First-principles data

Compound, Theory, "Coordination bond length Si-H, central atom to ligand [Å]", Si-Si distance (centre to ligand) [Å], Partial charge on the central Si from IAO population analysis [e], Bader charge of the central Si atom [e]
gaseous SiH3(SiCl3), PBE0-D3(BJ), 1.483, 2.329, 0.29, 2.45